First-principles data

PBEsol ΔSCF on r2SCAN+rVV10 geometries predicts that a surface Ru atom (bonded to 9 Ru, and to C of the adsorbate; 0.1 Å above the adsorbate-free surface's top heavy atom) beside intact adsorbed 2,2,6,6-tetramethyl-3,5-heptanedione (enol) on pristine Ru(0001) (0.63 nm⁻² coverage) (remark: its lab check passed, but had no case like this) has a Ru 3d5/2 binding energy (referenced to the Fermi level, calibrated to one measured line) of 279.60 eV and an E_B(Ru 3d5/2) − E_B(substrate Ru 3d5/2) of -0.40 eV.